DFT results

amorphous In-Ga-Zn oxide (In:Ga:Zn = 2:1:1), O atom (neighbours Ga at 1.93 Å (which has 4 O), In at 2.16 Å (5 O), In at 2.25 Å (6 O), In at 2.38 Å (4 O); 2.67 Å from the defect) at an O vacancy (charge +1; the missing O was bonded to 3 In and 1 Zn; nearest metals In at 1.4 Å, In at 2.5 Å, In at 2.6 Å, Zn at 2.6 Å and Zn at 3.6 Å); LAK on r2SCAN geometries (remark: not checked against measurements; a learned potential made the glass; it may ionize in a larger cell; this form is never the stable one in HSE06); isotropic ¹⁷O hyperfine coupling: -110 MHz; principal ¹⁷O hyperfine value (smallest in size): -102 MHz; principal ¹⁷O hyperfine value (middle in size): -102 MHz; principal ¹⁷O hyperfine value (largest in size): -126 MHz
Si(001)-(2×1):H at an in-plane strain of −3.0%, reaction GeH4(g) + H* → GeH3* + H2(g) (exchange with a surface group; the two bonds swap partners) at a surface Si atom, 2.22 nm² cell; r2SCAN+rVV10 (remark: not checked against measurements; a lower path may exist); activation barrier (from the adsorbed state): 2.59 eV; transition-state energy (relative to the separated reactants): 2.43 eV; reverse barrier (from the adsorbed products): 2.76 eV; overall barrier (largest rise from any state to a later one, desorption included): 2.59 eV
single interstitial Ru atom in a-ZrO₂, Fermi level at mid-gap; r2SCAN (remark: not checked against measurements; a learned potential made the glass); most stable charge state: 2 e
the bcc W(110) / 1 atomic plane of hcp Ti(0001) / bcc W(110) junction, listed from the bottom up, matched at 15:14:15 surface cells, strained by up to 1.3%, close-packed rows parallel; RPBE (remark: the same calculation in r2SCAN missed its lab check; an idealized interface; a layer is distorted or partly rebuilt); work of adhesion (between the Ti and the upper W): 4.82 J/m²
unsupported (011) thin film of polar orthorhombic HfO₂ (space group Pmn21) with a thickness of 5 metal-atom layers, indexed on a 3.4 × 5.1 × 3.8 Å cell, 1×2 cell, with 1 × (O²⁻ added on the positive face and O²⁻ taken off on the negative face) per 87 Å² cell; r2SCAN+rVV10 (remark: not checked against measurements; it may have no barrier to the lower form; only metastable; the k-mesh can miss a band edge); ionisation energy (polarization's positive face): 6.65 eV; ionisation energy (polarization's negative face): 7.19 eV; electron affinity (polarization's positive face): 2.84 eV; electron affinity (polarization's negative face): 3.38 eV; theoretical band gap (counting any surface states): 3.8 eV
non-crystalline In-Ga oxide of metal composition In:Ga = 1:5, H atom (neighbours Ga at 2.07 Å (which has 5 O), Ga at 2.07 Å (4 O); nearest O at 2.23 and 2.26 Å) with the most spin in its sphere at interstitial H (charge 0; as H on metal; nearest metals Ga at 2.1 Å, Ga at 2.1 Å, Ga at 2.6 Å, Ga at 3.0 Å and Ga at 3.1 Å); HSE06 on r2SCAN geometries (remark: a learned potential made the glass; this form is never the stable one in HSE06); isotropic ¹H hyperfine coupling: 1214 MHz; principal ¹H hyperfine value (smallest in size): 1208 MHz; principal ¹H hyperfine value (middle in size): 1215 MHz; principal ¹H hyperfine value (largest in size): 1220 MHz
monoclinic ZrO2 in P21/c, Y on Zr's site, charge -1, atom: Zr with 7 O at 2.00 to 2.28 Å, 4.0 Å from the defect; PBEsol ΔSCF on r2SCAN geometries (remark: such values missed their lab check, which had only other elements); core-level Zr 3d binding-energy shift (relative to the perfect crystal): -0.26 eV
reaction SiF* → F* + Si* on Si-terminated hexagonal MoSi2(10-11); harmonic transition-state theory on r2SCAN+rVV10//rev-vdW-DF2 (remark: the same calculation in rev-vdW-DF2 missed its lab check on barriers); log10 of the forward rate constant in s⁻¹ (200 °C): -0.2; log10 of the forward rate constant in s⁻¹ (300 °C): 2.0; log10 of the forward rate constant in s⁻¹ (400 °C): 3.6; log10 of the backward rate constant in s⁻¹ (300 °C, per site at unit coverages): 2.6
reaction Al(C2H5)2(EtCp)* → Al(C2H5)2* + (EtCp)* on Al-terminated RuAl(100); optB88-vdW//rev-vdW-DF2 (remark: this method puts whole depositions too far uphill); reaction energy (each species adsorbed separately): 0.09 eV
C2H4 adsorbed on hydroxylated rutile SnO2(110), with 4.7 terminal OH and 4.7 bridging OH per nm², coverage 0.78 per nm², intact; r2SCAN+rVV10; shortest nonbonded distance from adsorbate C to surface H: 2.40 Å; largest change in C-C bond length on adsorption: 0.003 Å; largest change in C-H bond length on adsorption: 0.001 Å
amorphous In-Ga-Zn oxide (In:Ga:Zn = 3:1:2), In atom (bonded to 6 O; 3.31 Å from the defect) at interstitial H (charge -1; as a hydroxyl; nearest metals Zn at 2.4 Å, Zn at 2.4 Å, Zn at 2.5 Å, In at 2.8 Å and In at 2.9 Å); HSE06 on r2SCAN geometries (remark: such values missed their lab check, which had only other elements; a learned potential made the glass; metals trap two of the electrons, and in HSE06 such forms are almost never as stable as charge +1); quadrupole coupling C_Q of ¹¹⁵In: 138 MHz
β-ZrF₄(-111) surface, ligand transfer F* + Si(CH3)4 → CH3* + SiF(CH3)3, which hands CH3 to a top Zr atom (originally bonded to 6 F), 1.80 nm² cell; rev-vdW-DF2//r2SCAN+rVV10 (remark: r2SCAN+rVV10 missed its lab check on barriers); activation barrier (from the adsorbed state): 1.89 eV; transition-state energy (relative to the separated reactants): 1.50 eV; reverse barrier (from the adsorbed products): 1.33 eV; overall barrier (largest rise from any state to a later one, desorption included): 1.89 eV
amorphous form of In₂O₃, O atom (bonded to 4 In; to 3 In without the defect; 3.32 Å from the defect) at interstitial H (charge +1; as a hydroxyl; nearest metals In at 2.5 Å, In at 2.6 Å, In at 2.7 Å, In at 2.7 Å and In at 2.7 Å); HSE06 on r2SCAN geometries (remark: such values missed their lab check; a learned potential made the glass; the sign means little, as η is near 1); quadrupole coupling C_Q of ¹⁷O: 3.51 MHz
gas-phase dissociative electron attachment e⁻ + VO(OMe) → VO⁻ + OCH3; CCSD(T)//ωB97X-D3(BJ) (remark: not checked against measurements; some of this molecule's thresholds have a large triples correction; spin-contaminated); thermochemical threshold energy at 0 K: 2.90 eV
rutile O₂Ti in P4₂/mnm, #136, Mnᵢ center; DD-RSH-CAM (remark: a lower state may be missing; this method missed its lab check on levels); emission width at 300 K (electron capture at charge +4): 0.81 eV
Cu(hfac)2 adsorbed on Al-terminated θ-CuAl2(001) precovered with 3.8 CH3 per nm², 1.83 nm² cell, hfac: hexafluoroacetylacetonate; r2SCAN+rVV10//rev-vdW-DF2 (remark: the same calculation in rev-vdW-DF2 missed its lab check on clean surfaces; the surface itself rearranges; it may split as it lands; the search may have missed a lower arrangement of the layer; it binds differently on the clean surface); change in adsorption energy from the clean surface (positive if weaker): 0.21 eV